Simulation summary

Task: estimate the HSE06 result for HgMgGe2As4 in #82 (+2.4% uniaxial deformation along [001], cell otherwise fixed).
Answer: theoretical minimum direct band gap 0.532 eV, E_strain 3.635 meV atom⁻¹ and tension-positive uniaxial stress 1.924 GPa

Measurements on ZnSe (wurtzite, P63mc) at ambient pressure find a band gap of 2.8 eV (0 K, direct).
Task: estimate the mBJ result for wurtzite ZnSe (at p = 4 GPa).
Answer: theoretical minimum direct band gap 3.108 eV